Relaxed structures from a DFT study of a regular Ga-O bond near the interface of Al2O3 on GaN(0001)

They can include metastable forms and reference structures, such as a clean host or a free molecule. Learned potentials proposed many of the starting structures, and made any amorphous part.

A reaction's end (Al52FGa75H5N75O79), relaxed in r2SCAN:
287
Lattice="11.4785 0 0 -0.4415 11.47 0 -0.3313 -0.3754 23.6772" pbc="T T T"
N 7.854 5.495 0.045
N 0.787 10.086 0.041
N 8.735 2.456 0.12
N 2.524 4.005 0.068
N 10.947 4.783 0.121
N 6.533 0.17 0.231
N 0.329 1.686 0.189
N 4.741 6.262 0.183
N 6.955 8.55 0.158
N 3.897 9.363 0.19
N 1.678 7.06 0.255
N 10.035 7.831 0.309
N 9.144 10.887 0.293
Ga 5.152 1.48 0.67
Ga 2.151 2.196 0.696
Ga 7.349 3.736 0.681
Ga 2.538 10.626 0.743
Ga 10.471 3.009 0.772
Ga 4.304 4.465 0.755
Ga 1.219 5.239 0.797
Ga 9.571 5.999 0.809
Ga 6.551 6.747 0.781
Ga 3.474 7.572 0.825
Ga 0.336 8.354 0.838
Ga 5.661 9.825 0.828
Ga 10.959 11.335 0.799
Ga 8.292 0.731 0.856
Ga 8.674 9.082 0.895
N 5.182 1.44 2.659
N 2.109 2.2 2.666
N 10.499 2.97 2.721
N 7.391 3.726 2.676
N 4.304 4.484 2.714
N 1.225 5.258 2.739
N 6.529 6.781 2.736
N 2.538 10.62 2.706
N 10.951 11.372 2.739
N 8.284 0.691 2.78
N 9.609 6.009 2.756
N 3.435 7.558 2.758
N 0.352 8.326 2.77
N 8.72 9.087 2.812
N 5.647 9.851 2.763
Ga 3.429 0.935 3.338
Ga 5.637 3.211 3.336
Ga 6.504 0.183 3.366
Ga 0.351 1.696 3.355
Ga 8.724 2.483 3.372
Ga 2.546 3.972 3.36
Ga 10.94 4.746 3.389
Ga 7.839 5.494 3.368
Ga 4.761 6.267 3.359
Ga 1.67 7.037 3.392
Ga 10.055 7.797 3.391
Ga 6.955 8.562 3.408
Ga 3.866 9.354 3.37
Ga 0.793 10.109 3.4
Ga 9.176 10.88 3.396
N 6.519 0.177 5.313
N 3.424 0.931 5.298
N 0.347 1.691 5.311
N 8.74 2.466 5.326
N 5.645 3.218 5.296
N 2.542 3.975 5.317
N 10.94 4.743 5.341
N 7.85 5.507 5.318
N 4.762 6.278 5.31
N 1.664 7.031 5.336
N 10.062 7.797 5.337
N 6.972 8.574 5.347
N 3.868 9.347 5.319
N 0.783 10.099 5.342
N 9.185 10.872 5.339
Ga 5.186 1.441 5.943
Ga 4.316 4.491 5.933
Ga 3.434 7.553 5.944
Ga 5.642 9.858 5.944
Ga 11.388 -0.086 5.981
Ga 8.294 0.675 5.954
Ga 2.103 2.194 5.97
Ga 10.509 2.957 5.981
Ga 7.407 3.73 5.96
Ga 1.224 5.249 5.985
Ga 9.611 6.018 5.975
Ga 6.531 6.783 5.956
Ga 0.344 8.309 5.981
Ga 8.752 9.083 5.977
Ga 2.546 10.621 5.965
N -0.079 -0.091 7.93
N 8.307 0.663 7.902
N 5.179 1.44 7.891
N 2.097 2.19 7.933
N 10.519 2.944 7.941
N 7.414 3.731 7.913
N 4.317 4.498 7.879
N 1.217 5.241 7.949
N 9.608 6.017 7.926
N 6.545 6.798 7.898
N 3.432 7.554 7.887
N 0.351 8.299 7.926
N 8.781 9.081 7.926
N 5.653 9.865 7.883
N 2.539 10.618 7.915
Ga 6.529 0.187 8.518
Ga 8.739 2.443 8.544
Ga 5.637 3.221 8.512
Ga 2.571 3.968 8.544
Ga 4.772 6.291 8.504
Ga 6.995 8.597 8.509
Ga 3.884 9.342 8.499
Ga 3.425 0.925 8.564
Ga 0.349 1.663 8.628
Ga 10.904 4.741 8.579
Ga 7.847 5.519 8.576
Ga 1.68 7.039 8.566
Ga 10.082 7.781 8.609
Ga 0.774 10.078 8.575
Ga 9.201 10.872 8.579
N 4.784 6.312 10.425
N 7.018 8.643 10.439
N 3.9 9.367 10.428
N 6.525 0.231 10.453
N 3.406 0.921 10.539
N 8.739 2.443 10.483
N 5.629 3.226 10.451
N 2.602 3.956 10.511
N 7.82 5.521 10.542
N 1.698 6.987 10.519
N 0.774 10.043 10.518
N 9.231 10.884 10.53
N 0.349 1.64 10.634
N 10.869 4.733 10.551
N 10.104 7.755 10.564
Ga 1.219 5.202 10.991
Ga 5.671 9.91 11.003
Ga 5.186 1.464 11.117
Ga 10.469 2.928 11.14
Ga 7.394 3.708 11.066
Ga 4.379 4.551 11.062
Ga 6.515 6.865 11.096
Ga 3.46 7.608 11.124
Ga 8.799 9.101 11.1
Ga 2.536 10.574 11.051
Ga 8.294 0.657 11.176
Ga 2.119 2.207 11.214
Ga 9.55 6.027 11.293
Ga 0.413 8.244 11.312
Ga -0.497 11.275 11.302
F 2.121 8.729 12.392
H 8.31 0.606 12.712
O 1.06 5.021 12.825
O 4.123 7.43 12.848
O 5.428 10.05 12.826
O 7.297 3.31 12.886
O 4.764 4.642 12.934
O 6.665 7.404 12.856
O 9.081 9.02 12.942
O 4.977 1.602 12.979
O 1.851 2.441 13.075
O 10.378 2.995 13.088
O -0.176 10.737 13.122
O 9.045 6.123 13.155
O 0.043 7.777 13.221
H 2.502 9.869 13.159
O 2.636 10.872 13.154
Al 8.203 7.695 13.69
Al 5.602 3.165 13.754
Al 0.473 3.608 13.791
Al 5.362 8.434 13.781
Al 4.38 11.114 13.839
Al 8.718 2.9 13.899
Al 4.125 6.035 13.894
Al 0.829 6.376 13.937
Al 10.58 9.223 14.074
Al 1.083 11.21 14.454
Al 2.739 2.421 14.628
O 2.479 6.187 14.667
O 8.625 1.342 14.786
O -0.285 5.234 14.85
Al 9.348 5.735 14.93
O 6.964 8.647 14.879
O 4.312 9.523 14.887
O 4.117 3.484 15.014
O 5.078 6.828 15.127
O 9.581 7.632 15.129
O 5.547 0.512 15.154
O 8.947 4.03 15.189
O 0.358 0.825 15.263
O 2.974 0.78 15.283
O 6.637 2.985 15.264
O 0.714 9.623 15.25
O 9.44 10.274 15.252
Al 10.094 0.536 15.449
O 1.294 3.183 15.376
Al 7.036 1.224 15.696
O 7.547 5.967 15.732
Al 7.951 9.671 15.971
Al 6.499 7.343 16.149
Al 7.442 4.248 16.304
Al 2.531 6.547 16.401
Al 4.472 0.872 16.572
Al -0.076 5.173 16.647
Al 4.118 9.233 16.581
O 7.276 11.135 16.623
Al 0.573 2.05 16.703
Al 4.329 3.955 16.734
O 0.805 6.691 16.726
O 2.68 8.254 16.772
O 10.262 1.565 16.875
Al 0.969 8.928 16.869
O 9.793 5.853 17
Al 9.571 7.626 17.027
O 7.945 8.313 17.124
O 6.146 1.484 17.306
O 3.786 2.386 17.347
O 5.338 8.125 17.348
O 5.897 4.526 17.381
O 3.188 5.222 17.367
O 10.741 8.884 17.441
O 0.103 3.679 17.548
O 3.979 10.769 17.479
O 8.484 3.865 17.792
Al 7.12 0.371 18.149
O 1.452 1.404 18.14
Al 9.457 2.474 18.111
O 1.531 9.801 18.451
Al 9.056 5.39 18.725
O 8.458 1.193 18.845
O 9.663 7.23 19.044
Al 5.052 7.696 19.045
Al 3.337 2.342 19.063
Al 10.26 9.311 19.115
Al 1.526 -0.044 19.17
Al 5.883 4.655 19.207
O 5.889 10.768 19.286
O -0.641 11.026 19.297
Al 0.313 3.49 19.397
O 2.152 3.693 19.39
Al 2.901 5.35 19.361
O 4.621 6.021 19.384
O 1.621 6.647 19.42
O 8.673 10.13 19.374
Al 4.075 10.634 19.374
O 10.543 2.228 19.51
O 10.677 4.969 19.512
O 3.723 8.803 19.455
O 3.379 0.588 19.59
Al 9.868 0.508 19.71
O 4.838 3.273 19.703
O 7.521 5.221 19.723
Al 1.918 8.448 19.662
Al -0.233 6.683 19.863
O 6.479 8.075 19.942
Al 7.111 9.66 19.871
O 0.089 8.512 20.101
O 1.568 -0.299 21.127
O 0.528 3.625 21.317
O 3.027 5.169 21.302
O 3.957 10.618 21.334
O 9.334 0.632 21.439
O 6.73 2.075 21.361
O 3.388 2.283 21.517
O 5.791 4.785 21.544
O 2.02 8.628 21.483
Al 5.248 2.943 21.576
O 8.947 3.857 21.589
O 10.78 6.333 21.597
O 7.232 9.748 21.641
Al 3.142 0.448 21.677
Al 7.59 5.135 21.665
O 8.012 6.921 21.739
O 4.819 7.639 21.756
O 10.011 9.264 21.761
Al 0.459 9.585 21.774
Al 8.345 2.132 21.914
Al 2.229 3.657 21.852
Al 10.595 4.522 21.912
Al 6.617 8.062 21.899
Al 4.463 5.9 22.005
Al 3.648 8.995 22.012
Al 9.612 7.533 22.166
Al 8.749 10.475 22.154
H -0.028 1.29 22.846
H 6.239 -0.235 22.887
H 1.345 6.717 22.912
N 3.083 0.512 23.645
N 5.251 2.864 23.647

A reaction's end (Al52FGa75H5N75O79), relaxed in r2SCAN:
287
Lattice="11.4785 0 0 -0.4415 11.47 0 -0.3313 -0.3754 23.6772" pbc="T T T"
N 7.858 5.495 0.044
N 0.791 10.086 0.042
N 8.738 2.455 0.119
N 2.524 4.005 0.076
N 10.95 4.783 0.129
N 6.537 0.17 0.231
N 0.333 1.686 0.19
N 4.746 6.262 0.175
N 6.959 8.551 0.154
N 3.9 9.361 0.19
N 1.681 7.059 0.254
N 10.04 7.831 0.302
N 9.15 10.887 0.291
Ga 5.157 1.48 0.676
Ga 2.156 2.194 0.7
Ga 7.353 3.736 0.684
Ga 2.542 10.625 0.747
Ga 10.473 3.006 0.775
Ga 4.309 4.465 0.754
Ga 1.223 5.24 0.803
Ga 9.573 6.001 0.811
Ga 6.553 6.748 0.779
Ga 3.478 7.57 0.823
Ga 0.34 8.354 0.838
Ga 5.665 9.826 0.827
Ga 10.963 11.336 0.801
Ga 8.295 0.73 0.857
Ga 8.679 9.081 0.893
N 5.187 1.442 2.662
N 2.113 2.201 2.667
N 10.501 2.971 2.722
N 7.395 3.729 2.679
N 4.309 4.487 2.713
N 1.228 5.26 2.743
N 6.532 6.786 2.736
N 2.542 10.621 2.707
N 10.953 11.374 2.74
N 8.286 0.692 2.781
N 9.611 6.014 2.757
N 3.439 7.56 2.756
N 0.354 8.328 2.77
N 8.722 9.089 2.812
N 5.651 9.854 2.761
Ga 3.433 0.937 3.34
Ga 5.64 3.213 3.339
Ga 6.506 0.183 3.372
Ga 0.355 1.699 3.357
Ga 8.726 2.483 3.375
Ga 2.551 3.973 3.359
Ga 10.94 4.748 3.389
Ga 7.841 5.498 3.37
Ga 4.765 6.269 3.361
Ga 1.674 7.041 3.394
Ga 10.058 7.801 3.394
Ga 6.956 8.567 3.413
Ga 3.872 9.355 3.37
Ga 0.797 10.112 3.401
Ga 9.177 10.882 3.399
N 6.518 0.177 5.32
N 3.429 0.937 5.295
N 0.351 1.696 5.31
N 8.741 2.467 5.329
N 5.646 3.221 5.298
N 2.547 3.976 5.314
N 10.94 4.747 5.339
N 7.853 5.515 5.321
N 4.766 6.284 5.31
N 1.669 7.036 5.338
N 10.064 7.805 5.342
N 3.875 9.352 5.315
N 0.787 10.106 5.341
N 9.182 10.877 5.343
N 6.97 8.583 5.354
Ga 4.318 4.497 5.934
Ga 3.441 7.564 5.945
Ga 11.388 -0.08 5.977
Ga 8.289 0.677 5.965
Ga 5.188 1.444 5.953
Ga 2.109 2.196 5.975
Ga 10.51 2.96 5.978
Ga 7.409 3.735 5.958
Ga 1.228 5.248 5.974
Ga 9.614 6.024 5.976
Ga 6.532 6.792 5.961
Ga 0.349 8.318 5.98
Ga 8.749 9.088 5.982
Ga 5.638 9.864 5.968
Ga 2.556 10.628 5.961
N -0.085 -0.082 7.921
N 8.294 0.666 7.915
N 5.179 1.447 7.898
N 2.104 2.19 7.935
N 10.518 2.949 7.938
N 7.418 3.739 7.908
N 4.318 4.51 7.878
N 1.221 5.235 7.932
N 9.615 6.026 7.933
N 6.546 6.81 7.905
N 3.441 7.57 7.885
N 0.361 8.313 7.929
N 8.774 9.086 7.934
N 5.641 9.873 7.913
N 2.554 10.629 7.898
Ga 8.739 2.448 8.541
Ga 5.637 3.229 8.508
Ga 2.576 3.968 8.547
Ga 4.77 6.303 8.51
Ga 1.694 7.028 8.53
Ga 6.987 8.61 8.532
Ga 3.865 9.356 8.547
Ga 6.514 0.197 8.557
Ga 3.429 0.919 8.595
Ga 0.353 1.67 8.622
Ga 10.916 4.742 8.571
Ga 7.845 5.527 8.565
Ga 10.088 7.797 8.594
Ga 0.8 10.112 8.554
Ga 9.198 10.88 8.578
N 5.636 3.247 10.434
N 4.778 6.332 10.43
N 6.495 0.244 10.504
N 3.406 0.905 10.544
N 8.739 2.449 10.479
N 2.607 3.96 10.513
N 7.819 5.534 10.536
N 1.711 6.965 10.472
N 7.011 8.657 10.469
N 3.862 9.373 10.48
N 0.796 10.099 10.477
N 9.216 10.888 10.529
N 0.348 1.647 10.621
N 10.881 4.73 10.55
N 10.125 7.772 10.574
Ga 1.229 5.2 11.008
Ga 10.472 2.921 11.136
Ga 7.393 3.712 11.053
Ga 4.385 4.561 11.061
Ga 6.505 6.87 11.101
Ga 3.442 7.61 11.147
Ga 0.473 8.3 11.129
Ga 8.796 9.112 11.115
Ga 5.636 9.914 11.05
Ga 8.279 0.666 11.179
Ga 5.144 1.508 11.166
Ga 2.137 2.193 11.204
Ga 9.551 6.015 11.225
Ga 2.522 10.569 11.259
Ga -0.504 11.283 11.267
F 1.866 8.666 12.405
H 8.326 0.627 12.714
O 7.331 3.372 12.882
O 4.815 4.736 12.91
O 1.091 5.011 12.854
O 4.044 7.432 12.885
O 6.659 7.364 12.875
O 5.375 9.984 12.877
O 4.834 1.901 12.955
O 1.84 2.435 13.05
O 9.09 9.004 12.966
O 10.388 2.977 13.084
O -0.217 10.709 13.079
O 2.602 11.007 13.124
O 9.166 6.203 13.154
H 10.517 7.124 13.24
O -0.093 7.618 13.365
Al 5.62 3.284 13.74
Al 8.17 7.711 13.727
Al 0.502 3.546 13.787
Al 5.334 8.371 13.816
Al 8.728 2.89 13.887
Al 4.116 6.023 13.925
Al 4.216 10.896 13.917
Al 0.889 6.269 14.063
Al 10.551 9.327 14.118
Al 1.159 11.175 14.315
Al 2.842 2.406 14.539
O 8.63 1.332 14.774
O 2.509 6.17 14.751
O -0.306 5.159 14.862
O 6.956 8.633 14.896
O 5.507 0.468 15.047
O 4.115 3.604 15.004
Al 9.319 5.721 14.99
O 4.264 9.418 14.96
O 5.105 6.828 15.115
O 0.396 0.79 15.176
O 6.623 2.969 15.244
O 8.933 4.01 15.187
O 9.521 7.618 15.175
O 0.687 9.625 15.215
O 2.994 0.789 15.312
O 9.426 10.277 15.268
Al 10.128 0.54 15.399
O 1.361 3.149 15.357
Al 6.998 1.177 15.616
O 7.526 5.933 15.73
Al 7.943 9.648 15.99
Al 6.496 7.32 16.172
Al 7.429 4.205 16.312
Al 4.464 0.855 16.526
Al 2.489 6.521 16.488
Al 0.644 1.993 16.645
O 7.233 11.104 16.586
Al 4.329 3.965 16.737
Al -0.115 5.088 16.655
O 0.773 6.577 16.732
Al 4.084 9.187 16.655
O 10.327 1.503 16.848
O 2.61 8.24 16.83
Al 0.958 9.042 16.869
O 9.764 5.819 16.988
Al 9.566 7.603 17.071
O 6.129 1.454 17.234
O 7.93 8.295 17.151
O 3.803 2.387 17.321
O 5.902 4.515 17.394
O 3.207 5.22 17.425
O 5.312 8.07 17.372
O 10.745 8.882 17.439
O 0.07 3.595 17.534
O 3.974 10.761 17.48
O 8.495 3.822 17.786
Al 7.117 0.374 18.104
O 1.493 1.395 18.133
Al 9.522 2.452 18.056
O 1.527 9.836 18.46
Al 9.054 5.348 18.72
O 8.479 1.178 18.777
Al 3.318 2.329 19.017
O 9.671 7.208 19.02
Al 5.053 7.682 19.082
Al 10.273 9.323 19.118
Al 1.531 -0.028 19.197
Al 5.881 4.639 19.222
O 5.898 10.787 19.273
O -0.636 11.032 19.306
Al 0.313 3.465 19.395
O 2.143 3.678 19.388
Al 2.909 5.331 19.381
O 4.631 6.012 19.427
O 1.636 6.643 19.421
O 3.724 8.811 19.442
O 8.681 10.123 19.368
Al 4.085 10.648 19.377
O 10.547 2.207 19.508
O 10.699 4.957 19.472
O 3.387 0.596 19.607
Al 9.856 0.503 19.697
O 4.819 3.263 19.7
O 7.527 5.202 19.72
Al 1.92 8.449 19.651
Al -0.223 6.668 19.842
O 6.488 8.086 19.948
Al 7.112 9.675 19.869
O 0.093 8.502 20.087
O 1.573 -0.293 21.136
O 0.525 3.615 21.32
O 3.024 5.157 21.31
O 3.967 10.616 21.335
O 9.322 0.629 21.426
O 6.731 2.076 21.353
O 3.394 2.282 21.548
O 5.796 4.774 21.54
O 2.023 8.635 21.474
Al 5.242 2.934 21.575
O 8.955 3.854 21.588
O 10.775 6.319 21.576
O 7.237 9.754 21.64
Al 3.153 0.452 21.684
Al 7.595 5.13 21.666
O 8.015 6.919 21.734
O 4.82 7.64 21.748
O 10.019 9.262 21.753
Al 0.466 9.588 21.778
Al 8.344 2.131 21.912
Al 2.228 3.646 21.862
Al 10.6 4.514 21.926
Al 6.623 8.066 21.897
Al 4.468 5.896 21.994
Al 3.65 8.996 22.014
Al 9.618 7.527 22.158
Al 8.756 10.475 22.152
H -0.023 1.29 22.846
H 6.242 -0.234 22.887
H 1.348 6.712 22.911
N 3.088 0.509 23.652
N 5.258 2.862 23.651

A reaction's end (Al52FGa75H5N75O79), relaxed in HSE06:
287
Lattice="11.4785 0 0 -0.4415 11.47 0 -0.3313 -0.3754 23.6772" pbc="T T T"
N 7.865 5.504 0.045
N 0.794 10.098 0.042
N 8.742 2.458 0.112
N 2.526 4.003 0.093
N 10.956 4.793 0.12
N 6.54 0.179 0.236
N 0.336 1.693 0.198
N 4.754 6.27 0.156
N 6.968 8.561 0.154
N 3.91 9.373 0.188
N 1.687 7.068 0.252
N 10.053 7.837 0.283
N 9.158 10.89 0.286
Ga 5.158 1.489 0.674
Ga 2.157 2.195 0.71
Ga 7.357 3.742 0.668
Ga 4.313 4.479 0.747
Ga 2.546 10.631 0.742
Ga 8.302 0.735 0.849
Ga 10.475 3.018 0.765
Ga 1.224 5.249 0.797
Ga 9.581 6.011 0.796
Ga 6.556 6.756 0.766
Ga 3.486 7.578 0.806
Ga 0.346 8.365 0.83
Ga 5.672 9.834 0.825
Ga 10.966 11.344 0.8
Ga 8.691 9.084 0.88
N 5.179 1.453 2.666
N 2.108 2.211 2.679
N 10.498 2.983 2.719
N 7.391 3.738 2.672
N 4.303 4.501 2.711
N 1.224 5.274 2.741
N 9.61 6.026 2.749
N 6.525 6.797 2.728
N 3.434 7.573 2.748
N 2.537 10.633 2.709
N 10.949 11.386 2.743
N 8.284 0.702 2.777
N 0.351 8.343 2.767
N 8.721 9.1 2.805
N 5.645 9.866 2.763
Ga 3.427 0.947 3.344
Ga 5.635 3.227 3.329
Ga 6.503 0.197 3.363
Ga 0.348 1.71 3.359
Ga 8.723 2.496 3.365
Ga 2.544 3.987 3.356
Ga 10.938 4.76 3.381
Ga 7.836 5.509 3.351
Ga 4.757 6.283 3.351
Ga 1.67 7.054 3.386
Ga 10.055 7.813 3.385
Ga 6.952 8.578 3.398
Ga 3.864 9.367 3.364
Ga 0.792 10.124 3.399
Ga 9.175 10.894 3.394
N 6.507 0.196 5.315
N 3.413 0.951 5.306
N 0.338 1.709 5.319
N 8.732 2.483 5.324
N 5.631 3.238 5.293
N 2.529 3.996 5.317
N 10.934 4.76 5.336
N 7.838 5.527 5.305
N 4.745 6.301 5.306
N 1.654 7.055 5.336
N 10.052 7.82 5.337
N 6.954 8.599 5.343
N 3.853 9.37 5.317
N 0.775 10.122 5.345
N 9.175 10.895 5.344
Ga 5.176 1.462 5.947
Ga 7.396 3.749 5.943
Ga 4.301 4.512 5.925
Ga 6.517 6.803 5.937
Ga 3.421 7.581 5.943
Ga 5.62 9.883 5.947
Ga 11.381 -0.067 5.986
Ga 8.277 0.696 5.955
Ga 2.093 2.218 5.976
Ga 10.499 2.977 5.979
Ga 1.214 5.273 5.981
Ga 9.6 6.033 5.955
Ga 0.335 8.335 5.977
Ga 8.733 9.104 5.962
Ga 2.536 10.645 5.973
N -0.089 -0.07 7.945
N 8.276 0.688 7.91
N 5.161 1.467 7.897
N 2.08 2.225 7.942
N 10.507 2.969 7.945
N 7.399 3.753 7.894
N 4.29 4.525 7.872
N 9.592 6.031 7.905
N 6.518 6.821 7.881
N 3.409 7.592 7.892
N 0.331 8.335 7.931
N 8.742 9.108 7.915
N 5.607 9.898 7.895
N 2.52 10.653 7.927
N 1.2 5.279 7.952
Ga 6.495 0.213 8.547
Ga 8.723 2.471 8.535
Ga 5.619 3.253 8.498
Ga 7.826 5.542 8.542
Ga 4.744 6.315 8.481
Ga 6.946 8.625 8.484
Ga 3.843 9.377 8.537
Ga 3.406 0.961 8.585
Ga 0.337 1.691 8.635
Ga 2.546 4.005 8.556
Ga 10.895 4.768 8.58
Ga 1.66 7.074 8.562
Ga 10.046 7.8 8.555
Ga 0.773 10.108 8.596
Ga 9.179 10.9 8.557
N 5.616 3.279 10.423
N 4.745 6.338 10.404
N 6.939 8.669 10.414
N 6.471 0.251 10.498
N 3.378 0.973 10.547
N 8.726 2.476 10.474
N 2.564 4.021 10.525
N 7.791 5.551 10.501
N 1.671 7.065 10.536
N 10.037 7.772 10.507
N 3.823 9.388 10.486
N 9.201 10.901 10.51
N 0.333 1.661 10.65
N 10.863 4.771 10.555
N 0.783 10.057 10.565
Ga 7.376 3.742 11.046
Ga 6.477 6.874 11.045
Ga 8.718 9.114 10.999
Ga 10.459 2.962 11.145
Ga 4.355 4.576 11.069
Ga 1.196 5.275 11.052
Ga 3.455 7.593 11.1
Ga 5.605 9.926 11.055
Ga 8.265 0.689 11.155
Ga 5.147 1.543 11.157
Ga 2.104 2.267 11.237
Ga 0.31 8.268 11.197
Ga 2.523 10.652 11.182
Ga -0.087 -0.178 11.282
Ga 9.51 6.038 11.26
H 8.319 0.646 12.694
O 6.498 7.365 12.816
O 8.897 8.972 12.839
O 4.882 1.915 12.938
O 7.32 3.411 12.876
O 4.737 4.764 12.912
O 1.038 5.225 12.886
O 3.781 7.455 12.918
O 5.288 9.949 12.877
O 1.817 2.603 13.089
O 10.383 3.08 13.075
O 8.98 6.129 13.107
O 0.125 7.974 13.089
O -0.25 10.715 13.126
O 2.555 10.924 13.075
Al 8.043 7.64 13.646
Al 5.612 3.32 13.73
Al 0.449 3.769 13.813
Al 5.209 8.333 13.808
Al 10.356 9.195 13.845
Al 8.725 2.927 13.872
Al 4.175 10.902 13.906
Al 3.968 6.004 13.974
Al 0.788 6.58 14.088
Al 1.618 -0.087 14.258
Al 2.763 2.591 14.62
O 8.644 1.345 14.725
O 6.891 8.625 14.847
O -0.332 5.291 14.855
Al 9.29 5.754 14.912
O 2.403 6.127 14.858
O 5.521 0.418 15.024
O 4.106 3.712 15.028
O 9.467 7.648 15.024
O 4.096 9.401 14.961
H 2.135 9.498 15.022
O 5.052 6.864 15.053
O 9.469 10.214 15.149
O 0.367 0.823 15.152
O 3.021 0.94 15.19
O 6.622 2.975 15.235
O 8.965 4.02 15.188
Al 10.1 0.485 15.363
O 1.239 3.237 15.419
O 1.399 9.998 15.424
F 0.526 7.75 15.487
Al 7.011 1.165 15.572
O 7.483 5.923 15.652
Al 7.963 9.606 15.895
Al 6.472 7.312 16.12
Al 7.47 4.207 16.313
Al 4.483 0.835 16.491
O 7.315 11.094 16.511
Al -0.21 4.937 16.634
Al 2.374 6.347 16.621
Al 0.565 1.929 16.656
Al 4.032 9.11 16.685
Al 4.42 3.951 16.773
O 10.292 1.317 16.881
O 9.722 5.839 16.919
Al 1.017 9.007 16.898
Al 9.598 7.612 17.008
O 2.594 8.084 16.951
O 7.955 8.279 17.071
O 6.158 1.397 17.187
O 3.846 2.363 17.293
O 0.843 6.055 17.322
O 5.979 4.505 17.422
O 5.323 8.044 17.358
O 10.779 8.909 17.382
O 3.96 10.732 17.442
O -0.179 3.428 17.541
O 3.349 5.177 17.497
O 8.531 3.808 17.777
Al 7.186 0.344 18.05
Al 9.606 2.447 18.04
O 1.507 1.355 18.081
O 1.561 9.815 18.483
Al 9.071 5.351 18.697
O 8.497 1.182 18.771
Al 3.308 2.322 18.976
O 9.726 7.212 18.958
Al 5.075 7.679 19.083
Al 10.295 9.29 19.096
Al 1.541 -0.045 19.188
O 5.922 10.778 19.217
O 2.111 3.65 19.343
Al 5.909 4.647 19.251
O 8.696 10.1 19.347
Al 4.102 10.656 19.349
O -0.621 10.999 19.31
Al 0.292 3.446 19.42
Al 2.95 5.289 19.402
O 3.764 8.825 19.449
O 10.687 4.927 19.482
O 4.674 6.021 19.49
O 3.395 0.598 19.582
O 10.571 2.155 19.552
O 1.744 6.641 19.596
Al 9.863 0.476 19.683
O 4.797 3.284 19.685
O 7.562 5.208 19.72
Al 1.96 8.438 19.68
Al -0.148 6.633 19.772
O 6.507 8.094 19.944
Al 7.124 9.683 19.864
O 0.118 8.477 20.064
O 1.583 -0.274 21.131
O 0.543 3.619 21.329
O 3.08 5.08 21.319
O 3.989 10.639 21.324
O 9.312 0.614 21.416
O 6.728 2.09 21.356
O 5.83 4.767 21.529
O 10.791 6.317 21.538
O 2.04 8.686 21.489
O 3.406 2.269 21.555
Al 5.237 2.941 21.568
O 8.965 3.85 21.598
O 7.25 9.756 21.633
Al 3.163 0.451 21.678
Al 7.622 5.132 21.66
O 8.033 6.925 21.733
O 10.043 9.266 21.743
O 4.837 7.653 21.755
Al 0.477 9.607 21.767
Al 8.346 2.127 21.898
Al 2.239 3.622 21.885
Al 10.61 4.526 21.905
Al 6.641 8.07 21.891
Al 4.495 5.896 21.962
Al 3.674 9.019 22.008
Al 9.649 7.524 22.129
Al 8.771 10.47 22.146
H 6.242 -0.224 22.895
H -0.015 1.297 22.856
H 1.344 6.719 22.911
N 3.091 0.515 23.658
N 5.258 2.871 23.655
